{"compound": "Cl₆SnZr", "space_group": "R3̄", "method": "r²SCAN", "remark": "without LO-TO splitting", "highest optical phonon frequency at Γ [cm-1]": 324}